Calculations on the band of the N-H stretch of NH bonded to three Al (one mode per cell) at the reacting site after the step N-H* + N-Hf(NH2)3* → (N)2Hf(NH2)2* + NH3 (earlier: HfCl4 binds at N-H and loses Cl as HCl, then NH3 replaces the grafted group's Cl with NH2, releasing HCl (three times)) on AlN(10-10) surface with each top-layer Al capped by one NH2 and each top-layer N by one H (0.9 nm² cell) with r2SCAN+rVV10 (remark: the product may have lower forms) yield a d_avg of the bonds involved in the stretching mode of 1.026 angstrom and a Cartesian harmonic force constant k coupling the two atoms along their bond of 37.4 eV/Å². With PBEsol on HSE06 geometries, we obtain for an N vacancy (charge +1; 4.0 Å into the Al0.25Ga0.75N from the interface at the Ga face (0001) of Al0.25Ga0.75N; nearest its centre are Ga at 1.9 Å, Al at 2.0 Å and Ga at 2.0 Å) in a stack of Al2O3 on (0001) Al0.25Ga0.75N (remark: atoms' shifts narrowly missed their lab check; one small model of the interface; the glass has partly ordered) an initial-state Ga 2p BE with the defect minus that without it, for one atom 3.2 Å from the defect center of 0.40 eV, a defect-induced ΔEB(N 1s) (initial state, averaged over 3 atoms 3.2 Å from the defect center, lower of 2 distinct values there) of 0.43 eV, an initial-state contribution to the defect-induced N 1s binding-energy shift ΔEB, averaged over 2 atoms 3.2 Å from the defect center (algebraically higher of 2 distinct shifts at that distance) of 0.52 eV and an initial-state N 1s BE with the defect minus that without it, for one atom 3.3 Å from the defect center of 0.45 eV. Calculations on a Ga atom (neighbours O at 1.78, 1.85, 1.86 and 1.88 Å; nearest metal Ga at 3.05 Å; 2.3 Å from the defect) at an O vacancy with two H 3.8 and 4.0 Å away (charge +1; as unbonded H and H on metal; the missing O was bonded to 3 Ga; the metals nearest to the vacant site are Ga at 1.7 Å, Ga at 2.1 Å, Ga at 2.5 Å, Ga at 3.0 Å and Ga at 3.4 Å) in amorphous Ga-Zn oxide (Ga:Zn = 5:1) with DFT-r2SCAN (remark: a learned potential made the glass; this method's Ga and In couplings were 30 to 70% too small in two measured radicals; the isotropic part lacks core polarization; this form is never the stable one in HSE06) yield an isotropic hyperfine parameter for ⁶⁹Ga of -111 MHz, a principal value of A(⁶⁹Ga) with the smallest magnitude of -106 MHz, a ⁶⁹Ga hyperfine tensor eigenvalue of second-largest magnitude of -112 MHz and a largest-magnitude principal value of the ⁶⁹Ga hyperfine tensor of -114 MHz. With rev-vdW-DF2, we obtain for the reaction AlCpCl* → AlCl* + (Cp)* on Al/Ru-terminated RuAl(110) an aluminum-carbon distance in the activated complex (bond being broken) of 2.71 angstrom, a magnitude of the imaginary vibrational wavenumber at the saddle point, slab kept rigid of 135 1/cm, a Bader charge on the adsorbate in the transition state (net) of 0.17 e and a ΔZPE‡ (forward) of -0.02 eV. With DFT-r2SCAN, we obtain for a Si vacancy near the interface of Si3N4 on Si(111) (0.7 Å into the Si from interface 1, at a site bonded to 1 N + 3 Si) (remark: one site in one model; a nearby site is lower; a lower state of another sort isn't counted; the defect moves or rebonds away from this site; includes a wider rearrangement of the stack; the same calculation in HSE06 missed its lab check) a (+1/0) charge transition level above the Si VBM of 0.09 eV. With LAK on r2SCAN geometries, we obtain for an O atom (bonded to 2 Ga and 1 Zn; to 1 In, 2 Ga and 1 Zn without the defect; 2.56 Å from the defect) at an O vacancy with one H 2.8 Å away (charge -1; as H on metal; the missing O was bonded to 1 In, 1 Ga and 2 Zn; the metals nearest to the vacant site are Ga at 1.5 Å, In at 1.8 Å, Zn at 2.7 Å, Zn at 2.9 Å and Zn at 3.0 Å) in amorphous In-Ga-Zn oxide (In:Ga:Zn = 3:1:2) (remark: such values missed their lab check; a learned potential made the glass; it may ionize in a larger cell; metals trap two of the electrons, and in HSE06 such forms are almost never as stable as charge +1) a ¹⁷O quadrupole coupling constant (C_Q) of 4.23 MHz. With r2SCAN+rVV10, we obtain for a single Ti adatom on bare C54-TiSi2(001) (remark: this method missed its lab check on barriers; the adatom is metastable, as it's lower once it enters or rearranges the surface; it may sink or react before it hops; a lower route may have been missed; probably depends on the cell's size; the thin slab distorts; the surface is metastable, as it has a lower form) a minimum activation energy for surface diffusion by hopping of 0.788 eV. Calculations on tungsten on the magnesium site (W_Mg) in ZnMgSe2 in P-4m2 (an ordered alloy) with DFT-HSE06 yield a most positive stable charge state of 2 e and a lowest charge state that is stable of 0.00 e. Calculations on a C atom (bonded to H and 2 C, and to Ru of the surface; one of 3 alike) of intact adsorbed aniline on Ru(0001) (clean surface) (coverage 0.99 per nm²) with PBEsol ΔSCF on r2SCAN+rVV10 geometries (remark: not checked against measurements) yield a core-level C 1s binding-energy shift (relative to C bonded to H and 2 C in gaseous aniline, a mean over 3 such atoms, after adding the adsorbate-free surface's work function) of -0.09 eV. Calculations on Sb on N's site in TiN in Fm-3m (rich limits set by the pure elements or spontaneous vacancies, ignoring other compounds) with optB86b-vdW on r2SCAN geometries (remark: not checked against measurements) yield a dissolution energy of Sb from bulk Sb (Ti-rich) of 7.93 eV and a dissolution energy of Sb from bulk Sb (N-rich) of 10.44 eV. Calculations on a gain peak (mostly the scissor of BH2 bonded to B) in the infrared difference spectrum (after less before, reacting groups only, field normal to the surface, 20 cm-1 line width) of the step Si-H* + B2H6 → Si-B2H5* + H2 on H-passivated Si(100)-2×1 surface made up of H–Si–Si–H dimers (1.2 nm² cell) with r2SCAN+rVV10 (remark: not checked against measurements; the product may have lower forms) yield an IR intensity gained per cell (single-line equivalent at equal height) of 5.2 km/mol. With transition-state theory on rev-vdW-DF2//r2SCAN+rVV10, we obtain for the etch step (*O)2Si(OH)2 + HF(g) + HF(g) → (*O)2SiF(OH) + HF(g) + H2O(g) (HF replacing OH, with a second HF as the proton's relay) on α-quartz SiO2(0001) with 9.7 geminal OH groups per nm² (1.44 nm² cell) (remark: r2SCAN+rVV10 missed its lab check on barriers; the products lie above the transition state) a common logarithm of the elementary-step rate constant in s⁻¹ at 25 °C, referenced to the adsorbed state of -2.0, a common logarithm of the elementary-step rate constant in s⁻¹ at 250 °C, referenced to the adsorbed state of 3.9 and a common logarithm of the elementary-step rate constant in s⁻¹ at 600 °C, referenced to the adsorbed state of 7.0. Calculations on the reaction Zr* + 4 F* + H2O(g) → ZrF3(OH)(g) + HF(g) at the added Zr atom (originally bonded to 6 F) on β-ZrF4(100) + 1 ZrF4 unit (1.54 nm² cell) with HSE06-D3(BJ)//r2SCAN+rVV10 (remark: r2SCAN+rVV10 missed its lab check on which materials etch) yield an energy of the overall reaction per atom removed of 2.11 eV. Calculations on the reaction Si-Si + H2S → Si-SH + H-Si of one molecule with one Si-Si bond in H12Si108 model of a-Si:H with 10% H (lowest found in a search over such bonds) with PBE0-D3(BJ) on r2SCAN+rVV10 geometries (remark: the same calculation in r2SCAN+rVV10 missed its lab check on reaction energies; a learned potential made the glass; some cells of the glass have a lower form; includes a settling of the glass itself) yield a net reaction energy E_rxn (reference: molecule in vacuum and empty glass matrix, negative values favorable) of -2.07 eV. Calculations on rock salt ZnO with S on 4.17% of the anion sites (stress-free, Zn48O46S2 cell) with r2SCAN+rVV10 yield an average AIM (Bader) charge of Zn of 1.32 e, an average AIM (Bader) charge of O of -1.33 e and an average AIM (Bader) charge of S of -1.03 e. With DFT-r2SCAN, we obtain for an In atom (bonded to 6 O; 2.69 Å from the defect) at interstitial H (charge +1; as a hydroxyl; nearest metals Ga at 2.4 Å, In at 2.7 Å, Ga at 3.0 Å, Zn at 3.1 Å and Ga at 3.4 Å) in a-In–Ga–Zn–O with cation ratio In:Ga:Zn = 1:4:1 (remark: such values missed their lab check, which had only other elements; a learned potential made the glass; the sign means little, as η is near 1) an indium-115 quadrupolar coupling C_Q of -131 MHz and an electric-field-gradient (EFG) asymmetry η of 0.95. With HISS, we obtain for V_O with 2 N substituting for 2 adjacent O, near the amorphous HfO2/amorphous In2O3 interface (5.4 Å into the amorphous HfO2 from interface 1) (remark: one site in one model; a nearby site is lower; a lower state of another sort isn't counted; a lower structure may be missing; involves a charge at which two N have bonded as N2 or its anion; the defect moves or rebonds away from this site; an unsure charge correction; not checked against measurements) a passivation reaction energy (negative if exothermic) exchanging atoms with N2 molecules and O2 molecules, Fermi level at mid-gap of amorphous In2O3 of 2.18 eV. Calculations on the aqueous cleavage of the Sn-O bond of Sn(OH)3-OGa(OH)2(H2O) (a cluster model of an oxide of In, Ga, Zn or Sn, such as IGZO or ITO) by water (3 further explicit waters, in pure water, hydrolysis) with r2SCAN-D4/SMD//B3LYP-D4 (remark: this method missed its lab check; the metal has fewer neighbors than in many solids, so may react far more easily than its film; the metal may hold too few waters; ωB97M-V's barriers on metals are below measured ones; forms with a further bridge, which can be much lower, were left out) yield a ΔG‡ at 25 °C (maximum rise in G from the reactants or any prior minimum) of 53.2 kJ mol⁻¹ and a log10(k_Eyring/s⁻¹) per bond at 25 °C in pure water of 3.5. Calculations on an adsorbed atomic H layer on the Rh(100) face (15.5 H atoms/nm²) with rev-vdW-DF2 (remark: this method missed its lab check on pure metals) yield a mean adsorption energy per adsorbed H atom w.r.t. ½ H2 in the gas phase, negative if exothermic of -0.48 eV. With ωB97X-D3(BJ), we obtain for gaseous Sn(CH3)2Cl2 a molecular dipole moment of 3.88 D. Calculations on a surface Ta atom (bonded to 10 Ta, and to C of the adsorbate; level with the adsorbate-free surface's top heavy atom) beside the adsorbed product of the step AlMe2* → AlMe* + Me* (earlier: AlMe3 monomer dissociates at its bond to Me) on Ta(110) (clean surface) (coverage 0.81 per nm²) with r2SCAN ΔSCF on r2SCAN+rVV10 geometries (remark: its lab check passed, but had no case like this; the product may have lower forms) yield a Ta 4f7/2 binding energy (referenced to the Fermi level, calibrated to one measured line) of 21.93 eV, a ΔBE(Ta 4f7/2) vs. the substrate peak of 0.36 eV, an initial-state term of ΔEB(Ta 4f7/2) relative to the substrate line of 0.46 eV and a core-hole screening contribution to the Ta 4f7/2 BE shift relative to the substrate signal of -0.10 eV. With PBEsol on HSE06 geometries, we obtain for yttrium on the zirconium site paired with carbon on the oxygen site (Y_Zr–C_O) in hafnium zirconate in Pc (polar orthorhombic phase, Hf and Zr in alternate (001) planes, charge 0, spin 1/2, on the O site with 2 Hf and 1 Zr at a mean 2.11 Å, about C1 symmetry, nucleus: O with 2 Zr at 2.03 to 2.11 Å and 1 Hf at 2.24 Å, 2.75 Å from the atom with the most spin) (remark: this charge is never the stable one) a ¹⁷O Fermi contact term of -7.62 MHz, an A_dip(¹⁷O) (A∥ = A_iso + 2A_dip) of -3.45 MHz, a CQ(¹⁷O) of 1.19 MHz and a Voronoi spin population of the atom of 0.025 electrons. Calculations on the reaction Cd(NH3)* + 2 F* → Cd vacancy + CdF2(NH3)(g) at a top Cd atom (originally bonded to 7 F) on CdF2(111) (1.50 nm² cell) with rev-vdW-DF2//r2SCAN+rVV10 (remark: not checked against measurements) yield a desorption energy (E_des) of the etch product of 4.08 eV. With LAK ΔSCF on r2SCAN geometries, we obtain for a Ti atom (bonded to 1 O at 1.92 Å and 4 N at 1.99 to 2.33 Å; 2.3 Å from the defect's centre; 0.3 Å outside the electrode's outer plane) at an N vacancy (in the electrode's outer plane) in a stack of amorphous SiO2 film with TiN(001) top and bottom electrodes and 1.7 × 10¹⁴ cm⁻² of extra oxygen (remark: atoms' shifts narrowly missed their lab check; one small model of the interface) a Ti 2p chemical shift relative to the same atom in the absence of the defect of -0.23 eV.